Simulation summary

Task: estimate the transition-state theory on rev-vdW-DF2//r2SCAN+rVV10 result for the reaction [C6H6N]* + MoCl5 → Cl* + [C6H6N]MoCl4 at a full inhibitor layer of aniline (bound by aniline → C6H6N* + ½ H2; 4.3 per nm²) on bare NiAl(110) (0.92 nm² cell, gas at 10 Pa) (remark: not checked against measurements; a lower path may exist; from a constrained structure, not a true saddle; the adsorbed precursor is ionized, so this holds only at about one per cell; the top may be a constrained point on the way into the layer; with estimated vibrations).
Answer: Arrhenius activation energy of the reaction from the adsorbed state (400 °C) 2.13 eV and log10 of the rate constant of the reaction from the adsorbed state in s⁻¹ (400 °C) -3.3

Q: What does r2SCAN-D4//ωB97X-D3(BJ) give for gas-phase dissociative attachment (e + CrO2(OH)2 → OH + CrO2(OH)⁻) (remark: not checked against measurements; the double hybrid and the other functionals disagree)?
A: The thermochemical threshold energy at 0 K is 1.50 eV.

Task: estimate the rev-vdW-DF2 result for a bilayer of α-In2Se3-type In2S3 (fourfold side down) on α-In2Se3-type In2S3 (fourfold side up) in AcBbA BcCaB stacking (sites lettered from the bottom, anions in capitals, doped by two symmetric gates, carriers at 300 K, atoms held fixed, steps are vacuum above minus below, each extrapolated to the plane midway between the outermost atoms) (remark: the same calculation in r2SCAN+rVV10 missed its lab check).
Answer: electrostatic potential step with 3×10¹³ electrons per cm² -2.5 mV

Q: What does hybrid DFT (HSE06) give for interstitial Fe next to interstitial H in diamond cubic Si (Fd-3m) (charge +2, spin 3/2, about Cs symmetry, nucleus: Si with 4 Si at 2.35 to 2.41 Å and 1 Fe at 2.77 Å, 2.77 Å from the atom with the most spin, mean of 2 alike)?
A: The net spin on the atom (in its Voronoi cell) is -0.009 electrons, the net s spin on the atom (in its PAW sphere) is 0.002 electrons, the net p spin on the atom (in its PAW sphere) is -0.004 electrons and the net d spin on the atom (in its PAW sphere) is 0.002 electrons.

Q: What does HSE06 on r2SCAN geometries give for an O atom (bonded to 3 Ga; 2.70 Å from the defect) at interstitial H (charge +1; as a hydroxyl; nearest metals Ga at 2.5 Å, Zn at 2.7 Å, In at 2.8 Å, Ga at 3.4 Å and Ga at 3.4 Å) in amorphous mixed oxide of indium, gallium and zinc in the atomic proportions 1:3:2 (remark: such values missed their lab check; a learned potential made the glass)?
A: The quadrupole coupling C_Q of ¹⁷O is 6.33 MHz.

Q: What does PBEsol ΔSCF on r2SCAN+rVV10 geometries give for a C atom (bonded to H, O and 2 C; C-O 1.43 Å, C-C 1.52 Å; one of 3 alike) of intact adsorbed Ti(OiPr)4 on hydroxylated α-Al2O3(0001) (15.3 bridging OH/nm²) (coverage 0.73 per nm²) (remark: not checked against measurements)?
A: The core-level C 1s binding-energy shift (relative to C bonded to H, O and 2 C in gaseous Ti(OiPr)4) is -0.72 eV.

Q: What does PW6B95-D3(BJ)//ωB97X-D3(BJ) give for the product complex of the gas-phase ligand exchange Ru(C2H5)Cp(CO)2 + BH3 → RuHCp(CO)2 + BH2CH2CH3 (singlet) (remark: not checked against measurements)?
A: The enthalpy at 298 K relative to the separated reactants is -112.5 kJ/mol.

Q: What does r2SCAN+rVV10 with PBEsol's Born charges and ε∞ give for CaTiO3 with the perovskite structure ((110) film at +2% biaxial strain, space group Pna21, pseudocubic axes a ≤ b, single domain at 0 K and fixed strain) (remark: this method missed its lab check; the cell is polar, so this may be a frozen ferroelectric's response; r2SCAN+rVV10 overestimates undoped CaTiO3's permittivity)?
A: The mean static permittivity is 180, the static permittivity normal to the film is 218, the static permittivity along a is 234, the static permittivity along b is 234 and the static permittivity along c is 72.9.

Task: estimate the B2GP-PLYP-D3(BJ)//ωB97X-D3(BJ) result for the gas-phase dissociative ionization e⁻ + Zn(SiCl3)Cl → Zn(SiCl3)⁺ + Cl + 2 e⁻ (remark: not checked against measurements).
Answer: thermochemical threshold energy at 0 K 11.63 eV

Task: estimate the rev-vdW-DF2//r2SCAN+rVV10 result for the reaction Ru(tmm)(CO)3 → Ru(tmm)(CO)3* (between the inhibitors; Ru(tmm)(CO)3 = tricarbonyl(trimethylenemethane)ruthenium) at a full inhibitor layer of 1,2,4-triazole (bound by triazole → C2H3N3*; 3.8 per nm²), less one molecule per cell, on bare (0001) face of ruthenium (1.57 nm² cell) (remark: not checked against measurements; the inhibitors move aside, over an unknown barrier; the top may be a constrained point on the way into the layer).
Answer: transition-state energy (relative to the separated reactants) -0.21 eV and activation barrier (from the adsorbed state) 0.44 eV

Task: estimate the DFT (r2SCAN) result for an O atom (bonded to 5 In; 2.94 Å from the defect) at an O vacancy holding one H (charge +1; as H on metal; the missing O was bonded to 3 In; nearest metals In at 1.9 Å, In at 2.0 Å, In at 2.9 Å, In at 3.6 Å and In at 3.7 Å) in amorphous In2O3 (a-In2O3) (remark: not checked against measurements; a learned potential made the glass; without the cell's charged background, about 0.2 eV higher per unit of positive charge; with the core hole its sign may differ).
Answer: initial-state O 1s binding-energy shift (relative to its element's mean in the defect-free film) 0.33 eV and initial-state O 1s binding-energy shift (relative to the same atom without the defect) 0.06 eV

Q: What does optB88-vdW//r2SCAN+rVV10 give for the reaction Mo(MeCp)(CO)2(NO) → O* + C8H7MoNO2* (Mo(MeCp)(CO)2(NO) = dicarbonyl(methylcyclopentadienyl)(nitrosyl)molybdenum) at a full inhibitor layer of (dimethylamino)trimethylsilane (bound by SiMe3(NMe2) → SiC5H14N* + ½ H2; 2.0 per nm²) on bare (110) face of molybdenum (1.54 nm² cell) (remark: not checked against measurements; the inhibitors move aside, over an unknown barrier; the top may be a constrained point on the way into the layer)?
A: The transition-state energy (relative to the separated reactants) is -0.30 eV and the shift of the transition-state energy by the inhibitor (inhibited less uninhibited surface, each at its best site) is 5.68 eV.

Task: estimate the RPBE ΔSCF on r2SCAN+rVV10 geometries result for a Mo atom (bonded to 6 F, and to Ti of the surface) of intact adsorbed MoF6 on (111)-oriented TiN with O on every N site of the next growth layer and H attached to one of every three such O atoms (coverage 1.08 per nm²) (remark: not checked against measurements; an idealized termination; may be in another magnetic state; a bond of the surface opens; less sure for a transition metal in a compound).
Answer: core-level Mo 3d5/2 binding-energy shift (relative to Mo bonded to 6 F in gaseous MoF6, after adding the adsorbate-free surface's work function) -10.06 eV

Task: estimate the DFT (r2SCAN) result for interstitial Cu in Mo2N (I41/amd) (remark: not checked against measurements; the host's order may not be its lowest; the perfect host can distort, which makes this less sure; a lower, rearranged form of the interstitial may be missing).
Answer: solution energy (against bulk Cu) 2.76 eV

Task: estimate the transition-state theory on r2SCAN+rVV10 result for the reaction CH3* + H* → CH4(g) (recombinative desorption) at the two atoms of one dimer (Ge-CH3 and Ge-H) on clean Si(001)-(2×1) apart from the reaction site (2.36 nm² cell) (remark: this method missed its lab check on barriers; a higher saddle may lie on the way; other bonds change too; the surface rearranged as it relaxed).
Answer: log10 of the rate constant of crossing the barrier in s⁻¹ (400 °C) -2.7, log10 of the rate constant of crossing the barrier in s⁻¹ (600 °C) 1.1, log10 of the rate constant of crossing the barrier in s⁻¹ (800 °C) 3.5 and log10 of the rate constant of crossing the barrier in s⁻¹ (1000 °C) 5.1

Q: What does transition-state theory on r2SCAN+rVV10 give for the reaction [C4H11O3P]* + Mo(CO)6 → [C4H11O3P]Mo(CO)5* + CO at a full inhibitor layer of butylphosphonic acid (bound by BuPO3H2 → PC4H10O3* + ½ H2; 5.4 per nm²) on bare (110) face of tungsten (1.48 nm² cell, gas at 10 Pa) (remark: not checked against measurements; from a constrained structure, not a true saddle; with estimated vibrations)?
A: The Arrhenius activation energy of the reaction from the adsorbed state (250 °C) is 5.33 eV, the log10 of the prefactor of the reaction from the adsorbed state in s⁻¹ (250 °C) is 10.0, the log10 of the rate constant of the reaction from the adsorbed state in s⁻¹ (250 °C) is -41.4 and the log10 of the reaction probability per collision (250 °C) is -53.6.

Task: estimate the RPBE//rev-vdW-DF2 result for atomic H adsorbed on Si-terminated tetragonal MoSi2(112) precovered with 9.7 Si per nm² (1.24 nm² cell) (remark: the same calculation in rev-vdW-DF2 missed its lab check on clean surfaces; the surface itself rearranges; the layer has a lower arrangement that the search missed).
Answer: formation energy (against H2(g)) -0.41 eV and change in adsorption energy from the clean surface (positive if weaker) 0.06 eV

Q: What does optB88-vdW//r2SCAN+rVV10 give for the reaction O-[C3H9Si]* + HfCp(OMe)3 → O-Hf(C5H5)(OMe)2* + [C3H9Si]OMe (HfCp(OMe)3 = (cyclopentadienyl)trimethoxohafnium) at a full inhibitor layer of (dimethylamino)trimethylsilane (bound by SiMe3(NMe2) + H* → SiC3H9* + C2H7N; 2.8 per nm²), less one molecule per cell, on amorphous SiO2 with 4.1 OH/nm² (1.45 nm² cell) (remark: not checked against measurements; one patch of a glass that a learned potential made; the separated products may be too high; the slab has a lower form)?
A: The reaction energy (from the separated reactants to the separated products) is -0.13 eV.

Task: estimate the ωB97M-V//ωB97X-D3(BJ) result for the gas-phase dissociative ionization e⁻ + GaBr2I → GaBrI + Br⁺ + 2 e⁻ (remark: not checked against measurements).
Answer: thermochemical threshold energy at 0 K 15.07 eV

Task: estimate the LAK with a full core hole on r2SCAN geometries result for an O atom (neighbours Zn at 1.84 Å (which has 3 O), Zn at 1.94 Å (5 O), In at 2.03 Å (6 O)) in amorphous InGaZnO4 quenched at 270 K/ps (defect-free, quenched sample 3, 1 eV broadening, energy scale calibrated to ZnO's measured peak) (remark: such values missed their lab check; a learned potential made the glass).
Answer: onset of the O K-edge absorption (where the cross-section reaches 0.25 Mb) 531.32 eV, centroid of the O K-edge absorption (over 528 to 548 eV) 538.54 eV, peak energy of the O K-edge absorption (1st of 3 peaks) 533.6 eV, peak energy of the O K-edge absorption (2nd of 3 peaks) 537.7 eV and peak energy of the O K-edge absorption (3rd of 3 peaks) 541.0 eV

Task: estimate the ωB97X-D3(BJ) result for gaseous In(OH)2⁺ (singlet, cation of: dihydroxoindium).
Answer: zero-point energy 0.702 eV, lowest harmonic wavenumber 121 cm-1 and highest harmonic wavenumber 3823 cm-1

Q: What does detailed balance with unit sticking on rev-vdW-DF2 give for surface-bound N(CH3)3 on aluminum-terminated RuAl(100) (remark: this method missed its lab check on binding energies)?
A: The log10 of the desorption rate constant in s⁻¹ (200 °C) is 7.2, the log10 of the desorption rate constant in s⁻¹ (300 °C) is 8.8 and the log10 of the desorption rate constant in s⁻¹ (400 °C) is 9.9.

Q: What does r2SCAN+rVV10 give for the 6-cation-layer brookite TiO2(001) slab in vacuum (indexed on a 9.2 × 5.4 × 5.1 Å cell, with 2 NH3 taken up on each face per 50 Å² cell) (remark: not checked against measurements; these methods wrongly put other TiO2 phases below rutile)?
A: The energy relative to the bulk rutile (P42/mnm) phase and free NH3 at 0 K is 136.6 meV per cation and the energy of the crystal that it was cut from relative to the bulk rutile (P42/mnm) phase is -15.8 meV per cation.

Task: estimate the r2SCAN+rVV10 with HSE06 band edges result for the Cl_i defect in α-GeTe (remark: a lower state may be missing; the guest may have taken a host atom's site; this method missed its lab check).
Answer: lowest stable charge -1 e

Task: estimate the DFT (r2SCAN) result for the (Ca_Ga–H_i) defect complex in GaN (charge 0, Cs symmetry, local vibrational mode: the 4th highest of 4, mostly of atoms other than the defect's H, in a phonon gap).
Answer: share of the mode's kinetic energy (on an N 1.02 Å from the defect's H) 0.66, share of the mode's kinetic energy (on a nearby Ca) 0.11, share of the mode's kinetic energy (on the defect's H) 0.04 and share of the mode's kinetic energy (on a nearby N) 0.02

Q: What does ωB97X-D3(BJ) give for gaseous Hf(OMe)3(SMe)⁻ (doublet, anion of: (methanethiolato)trimethoxohafnium) (remark: the ion is at best metastable)?
A: The zero-point energy is 4.409 eV.

Q: What does PBE0-D3(BJ)//ωB97X-D3(BJ) give for the reactant complex of the gas-phase abstraction Rh(Me-amd)(CO)2 + OH → Rh(CH3NC(CH3)NCH2)(CO)2 + H2O (doublet; Me-amd: N,N'-dimethylacetamidinate) (remark: not checked against measurements)?
A: The enthalpy at 298 K relative to the separated reactants is -103.5 kJ/mol.

Q: What does harmonic transition-state theory on RPBE//rev-vdW-DF2 give for AlH(CH3)2Br dissociation into AlH(CH3)Br and CH3 on the Al-terminated (110) surface of γ-TiAl (remark: a bond is so stretched that an adsorbate may be little more than its pieces; further bonds break past the saddle)?
A: The log10 of the forward rate constant in s⁻¹ (200 °C) is 9.4, the log10 of the forward rate constant in s⁻¹ (300 °C) is 10.0 and the log10 of the forward rate constant in s⁻¹ (400 °C) is 10.5.

Task: estimate the DFT (PBEsol) result for a single Cu adatom at a close-packed step of Rh(100).
Answer: energy at the step's foot relative to the terrace -0.366 eV

Task: estimate the ωB97X-D3(BJ) result for gaseous SnH3Et⁻ (doublet, anion of: ethyltrihydridotin) (remark: the ion is at best metastable).
Answer: Hirshfeld charge on the Sn atom -0.09 e, least positive Hirshfeld charge on one lone H on the central Sn -0.21 e, most positive Hirshfeld charge on one lone H on the central Sn -0.17 e, Hirshfeld charge on the ethyl ligand -0.33 e, Hirshfeld spin population on the Sn atom 0.54 and lowest Hirshfeld spin population on one lone H on the central Sn 0.00

Task: estimate the LAK on r2SCAN geometries result for an O atom (bonded to 1 In, 1 Ga and 1 Zn; 3.24 Å from the defect) at an O vacancy holding one H (charge -1; as H on metal; the missing O was bonded to 2 In, 1 Ga and 1 Zn; nearest metals Zn at 1.9 Å, In at 2.0 Å, In at 2.5 Å, Ga at 2.6 Å and Zn at 3.2 Å) in amorphous mixed oxide of indium, gallium and zinc in the atomic proportions 2:1:2 (remark: such values missed their lab check; a learned potential made the glass; metals trap two of the electrons, and in HSE06 such forms are almost never as stable as charge +1).
Answer: quadrupole coupling C_Q of ¹⁷O 3.03 MHz

Task: estimate the ωB97M-V without VV10//ωB97X-D3(BJ) result for gaseous Zn(MeCp) (name: (methylcyclopentadienyl)zinc) (remark: not checked against measurements).
Answer: mean static electronic polarizability 14.6 Å³